SrCdI4 (space group Cmcm, orthorhombic)
functional: r2SCAN+rVV10
bulk modulus B: 14 GPa

Co13O16 (space group R-3m, rhombohedral)
functional: r2SCAN+U
bulk modulus B: 184 GPa